Computed values

HSE06 with spin–orbit coupling gives BaLaAgTeS2 (space group Cmcm, no. 63) an intrinsic Seebeck coefficient at 900 K with DOS scattering of -168 uV/K. r2SCAN+rVV10 gives PdSe2O5 (space group C2/c) (at 300 K) an upper cut-off frequency enclosing 50% of the integrated spectral thermal conductivity κ(ω) of 41 1/cm and an upper cut-off frequency enclosing 90% of the integrated spectral thermal conductivity κ(ω) of 181 1/cm.